Computed values

Crystal & Space group & Method & Remark & Heat of formation [eV/atom] \\
\hline
Ba3V2O3S4 & P63, no. 173 & BEEF-vdW & doubtful: it includes the strain energy of another functional's geometry & -2.2 \\
CdSnZn2Te4 & Ama2, no. 40 & OFR2 & doubtful: it includes the strain energy of another functional's geometry & -0.3 \\
Pt2GaSi & P21/m & DFT (LDA) & doubtful: it includes the strain energy of another functional's geometry & -0.7 \\
MgCd2Sn2O5 & Cm, no. 8 & hybrid DFT (HSE06) & doubtful: it includes the strain energy of another functional's geometry & -1.3 \\
KNbSe2 & P63/mmc & MS2 & doubtful: it includes the strain energy of another functional's geometry & -1.1 \\
RbRhS2 & R-3m & RPA@r2SCAN & doubtful: it includes the strain energy of another functional's geometry & -0.9 \\
In7Sn5 & Pmm2 & PET-MAD-S 1.6 (machine-learned potential) & doubtful: it relaxed to a cell whose proportions differ from the given one's by over 8% & 0.1 \\
Al2Co3 & R-3m, no. 166 & RPA@PBEsol & doubtful: it includes the strain energy of another functional's geometry & -0.3 \\
SrRhAs & P213, no. 198 & rMS-RPBEl & - & -0.9 \\
IrTeBr & C2/m, no. 12 & RPA@r2SCAN & - & -0.3 \\
Mn2STe & I-42d & DFT-PBEsol & not the ground state & -0.1 \\
YInCu2O2Se2 & P4mm, no. 99 & DFT (LDA) & doubtful: it includes the strain energy of another functional's geometry & -1.4 \\